Calculated properties

When YSn₃Sb₄ (space group Pm3̄m, No. 221) is calculated with HSE06, the DOS within ~0.4 eV of EF is 0.415 states/eV per atom.

When Ga₂In₂AlN₅ (space group R3̄m, No. 166) is calculated with MACE-MPA-0 (machine-learned potential) (remark: without LO-TO splitting), the ω_max(Γ) is 609 1/cm.

When Hf₄ZnGaC₂ (space group P6̄m2, No. 187) is calculated with TPSS, the DOS within ~0.2 eV of EF is 0.505 states/eV per atom.

We ran r2SCAN on L21 CrCo₂In and found that its DOS within ~0.2 eV of EF is 0.956 states/eV per atom, its average electron speed at the Fermi level is 1.967 10⁵ m/s, its degree of spin polarisation around EF is 18.58 % and its largest on-site spin moment is 2.180 Bohr magnetons.

We ran LDA on SnMoS4 (space group R3m) and found that its enthalpy of formation is -0.6 eV/atom.

We ran LDA on Al2Se5 (space group I4/m) and found that its volume is 23 Å3/atom.

When BaLuO₆I (space group P312, No. 149) (+1% (0001) biaxial strain) is calculated with HSE06, the strain component in the direction normal to (0001) is -0.995 %.

We ran PET-MAD-S 1.6+D3(BJ) (machine-learned potential) on GaAl2N3 (space group Imm2) (-1% biaxial strain in the (001) plane) and found that its E(ε) − E(0) is 1.982 meV atom⁻¹ and its mean in-plane stress (negative in compression) is -3.024 GPa.

We ran HSE06 on ScGaAlN₃ (space group I4mm, No. 107) (uniaxial strain ε = -0.8% along [001]) and found that its computed band gap is 2.0 eV.

We ran r2SCAN on CaIrNiSi₂ (space group I4̄m2, No. 119) and found that its volume is 16 Å3/atom.

When LiZrPtGa (space group F4̄3m, No. 216) (+1.5% (001) biaxial strain) is calculated with LDA, the computed band gap is 1.3 eV.

When MgIr3 (space group Imm2) (at 12 GPa) is calculated with optPBE-vdW, the min. optical phonon freq. at Γ (imag. as negative) is 116.5 1/cm.

We ran mBEEF on ScPdCdZn (space group F4̄3m, No. 216) (with the lattice vectors of ScPdAuZn) and found that its DOS within ~0.2 eV of EF is 0.508 states/eV per atom and its average electron speed at the Fermi level is 6.008 10⁵ m/s.

We ran vdW-DF3-opt2 on AgIO3 (space group R3m) and found that its min. optical phonon freq. at Γ (imag. as negative) is -90.43 1/cm.

When Al₂In₂N₂PAs (space group Pmm2, No. 25) (+2% biaxial strain in (100), no Poisson relaxation) is calculated with LDA, the computed band gap is 0.0 eV.

When AuInS₂ (space group Pmn2₁, No. 31) is calculated with PET-OMAD-S (machine-learned potential) (remark: without LO-TO splitting), the ω_max(Γ) is 331 1/cm.